Crystal  Theory  Remark  Reaction enthalpy ΔH_r (298 K) [kJ/mol]  Molar Gibbs energy change on reaction at 100 °C and a pressure of 1 bar [kJ/mol]  Molar Gibbs energy change on reaction at 200 °C and a pressure of 1 bar [kJ/mol]  Molar Gibbs energy change on reaction at 300 °C and a pressure of 1 bar [kJ/mol]  Molar Gibbs energy change on reaction at 400 °C and a pressure of 1 bar [kJ/mol]
gas-phase ligand transfer Hf(N(CH3)2)4 + SiCl4 -> Hf(N(CH3)2)3Cl + SiCl3N(CH3)2  ωB97M-V//ωB97X-D3(BJ)  not checked against measurements  -108.1  -113.9  -115.7  -117.4  -119.2